With r2SCAN meta-GGA, we obtain for a (100)-oriented Ag3SiTe4 surface (I-42m) (6.2 Å film) a density of states within about 0.2 eV of the Fermi level of 0.630 states/eV per atom. With r²SCAN+SOC, we obtain for a sheet of MoReS3Se (Cm) (2 layers) a density of states within about 0.2 eV of the Fermi level of 0.485 states/eV per atom. With DFT-LDA, we obtain for a (001)-oriented Fe2Ir surface (Cmcm) (4.0 Å film) (remark: not the ground state) a density of states within about 0.2 eV of the Fermi level of 1.776 states/eV per atom, a spin polarisation near the Fermi level of -20.36 % and a largest spin moment on one atom of 2.409 μB. With GGA-PBEsol, we obtain for Ti6Pb2O (P-3m1) a density of states within about 0.2 eV of the Fermi level of 0.996 states/eV per atom. With HSE06 hybrid DFT, we obtain for Au2AgCuIn (R3m) a density of states within about 0.2 eV of the Fermi level of 0.294 states/eV per atom. With PBEsol+D3(BJ), we obtain for a (110) film of MgAuIn (about 9 Å thick) a density of states within about 0.2 eV of the Fermi level of 0.390 states/eV per atom. With DFT-LDA, we obtain for a (110) film of Zr2NbAg (about 7 Å thick) a density of states within about 0.2 eV of the Fermi level of 1.385 states/eV per atom. With r²SCAN+SOC, we obtain for a (110)-oriented Sc2HfCu surface (P4/mmm) (8.9 Å film) a density of states within about 0.2 eV of the Fermi level of 1.107 states/eV per atom. Calculations on a (001) film of BaCuSe2 (about 9 Å thick (on the ordered crystal's own axes)) with GGA-PBEsol yield a density of states within about 0.2 eV of the Fermi level of 0.408 states/eV per atom. With GGA-PBEsol, we obtain for a (100)-oriented LuCuCoP2 surface (I-4m2) (3.8 Å film) a density of states within about 0.2 eV of the Fermi level of 0.327 states/eV per atom. With r2SCAN meta-GGA, we obtain for a (101)-oriented V5MoMn4 surface (P4/mmm) (8.5 Å film) a density of states within about 0.2 eV of the Fermi level of 0.771 states/eV per atom. Calculations on a (10-11)-oriented Ir3Sn4 surface (R-3m) (3.6 Å film) with GGA-PBEsol yield a density of states within about 0.2 eV of the Fermi level of 0.685 states/eV per atom. With HSE06 hybrid DFT, we obtain for a (11-20)-oriented WMo2Ru3 surface (P-6m2) (5.5 Å film) a density of states within about 0.2 eV of the Fermi level of 0.695 states/eV per atom. Calculations on a (110)-oriented Ti2CoPd surface (P4/mmm) (4.0 Å film) with r²SCAN+rVV10 (remark: doubtful) yield a density of states within about 0.2 eV of the Fermi level of 0.813 states/eV per atom, a spin polarisation near the Fermi level of 15.44 % and a largest spin moment on one atom of 1.066 μB. With r2SCAN meta-GGA, we obtain for the (110) surface of Sc4PdAg3 (P4/mmm) (9.4 Å film) (remark: doubtful: the k-mesh, or the interpolation on it, may be too coarse) a density of states within about 0.2 eV of the Fermi level of 0.837 states/eV per atom. With mBEEF, we obtain for a (100) film of TaSiP (about 8 Å thick (on the ordered crystal's own axes), with V for the outermost Ta) a density of states within about 0.2 eV of the Fermi level of 0.363 states/eV per atom, a spin polarisation near the Fermi level of -19.79 % and a largest spin moment on one atom of 1.200 μB. With r2SCAN meta-GGA, we obtain for a (001)-oriented Ba2PdGa2 surface (C2/m) (10.6 Å film) a density of states within about 0.2 eV of the Fermi level of 0.754 states/eV per atom. With r²SCAN+SOC, we obtain for TiPd4Al3 (R-3m) a density of states within about 0.2 eV of the Fermi level of 0.476 states/eV per atom. Calculations on a (100)-oriented Fe3Pt4Ni2 surface (C2/m) (11.8 Å film) with HSE06 hybrid DFT yield a density of states within about 0.2 eV of the Fermi level of 0.325 states/eV per atom and a spin polarisation near the Fermi level of -30.17 %. With GGA-PBEsol, we obtain for a (010) film of LaYIrGa (about 10 Å thick (on the ordered crystal's own axes), with In for the outermost Ga) a density of states within about 0.2 eV of the Fermi level of 0.834 states/eV per atom. Calculations on a (100)-oriented CoIn2 surface (Fddd) (3.9 Å film) with HSE06 hybrid DFT yield a density of states within about 0.2 eV of the Fermi level of 0.314 states/eV per atom and a largest spin moment on one atom of 1.900 μB. With optB88-vdW, we obtain for Ag8Cu (P-1) a density of states within about 0.2 eV of the Fermi level of 0.247 states/eV per atom. Calculations on a (10-10)-oriented GdAgSi surface (P-62m) (18.1 Å film) with HSE06 hybrid DFT yield a density of states within about 0.2 eV of the Fermi level of 0.126 states/eV per atom, a spin polarisation near the Fermi level of 33.59 % and a largest spin moment on one atom of 7.107 μB. Calculations on a (10-11)-oriented YbHg2 surface (P6/mmm) (10.6 Å film) with DFT-LDA (remark: doubtful) yield a density of states within about 0.2 eV of the Fermi level of 0.707 states/eV per atom. Calculations on a (11-20)-oriented Mg6Pd2Cu surface (P-3m1) (6.9 Å film) with r²SCAN+SOC yield a density of states within about 0.2 eV of the Fermi level of 0.468 states/eV per atom. Calculations on LaRu2NiGa4 (R-3m) with r2SCAN meta-GGA yield a density of states within about 0.2 eV of the Fermi level of 0.547 states/eV per atom. With r2SCAN meta-GGA, we obtain for the (001) surface of NbNiAs (Pnma) (7.2 Å film) a density of states within about 0.2 eV of the Fermi level of 0.571 states/eV per atom. Calculations on YSc2Al6 (P6/mmm) with DFT-LDA yield a density of states within about 0.2 eV of the Fermi level of 0.393 states/eV per atom. Calculations on a (10-10)-oriented Zr6GeSb2 surface (P-62m) (19.5 Å film) with r2SCAN meta-GGA yield a density of states within about 0.2 eV of the Fermi level of 0.622 states/eV per atom. Calculations on a (110) film of Y2RuCo (about 7 Å thick, with Cu for the outermost Co) with r2SCAN meta-GGA yield a density of states within about 0.2 eV of the Fermi level of 0.782 states/eV per atom. Calculations on the (10-10) surface of Y3NiSn5 (P-62m) (6.6 Å film) with SG4 yield a density of states within about 0.2 eV of the Fermi level of 0.529 states/eV per atom. Calculations on a (311)-oriented face-centered cubic silver surface (15.9 Å film) with HSE06 hybrid DFT yield a density of states within about 0.2 eV of the Fermi level of 0.239 states/eV per atom.